Simulation summary

At the TASK level, a neutral Ca vacancy in UCaO4 in R-3m (24-atom cell) shows a calculated widest gap near the Fermi level of 2.275 eV and a calculated gap between filled and empty levels of 0.000 eV.
At the DFT (r2SCAN) level, a neutral vanadium-on-Mo antisite defect (next to 8 Mo) in VMo₆ in R3̄m, #166 (calculated in a cell of 28 atoms) shows a mean outward shift of the defect site's first shell of neighbours of -0.011 Å and a largest shift of a host atom of 0.016 Å.
At the mBEEF level, Ta₂CrFeRu₂ in C2/m, #12 (remark: doubtful: it includes the strain energy of another functional's geometry) shows an energy of formation of -0.11 eV per atom.
According to DFT (r2SCAN), a neutral Si-on-Co antisite defect in Y₂RuCoSi₂ in P4̄m2, #115 (calculated in a cell of 24 atoms) has a mean outward shift of the defect site's first shell of neighbours of 0.142 Å and a largest shift of a host atom of 0.151 Å.
According to DFT (r2SCAN), a Co atom occupying a Ni lattice site in BaIrNiSi₂ in I4̄m2, #119 (substituted fraction x = 1/5) has a lattice constant a of 3.957 Å, a lattice constant c of 12.85 Å, a mean distance from the doped site to its 4 nearest neighbours of 2.285 Å and a change in volume per atom of -0.318 %.
According to hybrid DFT (HSE06), Ta₄CoIr₃Ge₄ in R3m, #160 (remark: doubtful: the average over energy may be far from the value at the Fermi level itself, and can even change the other way) has a density of states within about 0.4 eV of the Fermi level of 0.308 states/eV per atom.
According to HSEsol, BaNi₂Ga₂ in I4/mmm, #139 has a calculated band gap of 0.00 eV.
At the DFT (PBEsol) level, a neutral Sb vacancy in inverse Heusler Mn₂CoSb (32-atom cell, μi = μi(pure element)) (remark: doubtful) shows a defect formation energy of -0.34 eV.